Compound & Space group & Functional & Result \\
\hline
Ga2TaSe5 & P1 & r2SCAN+rVV10 & volume 24 Å³/atom \\
monoclinic Ag1 Cu1 O4 Y2 & C2/m & DFT (r2SCAN) & formation energy -2.5 eV/atom \\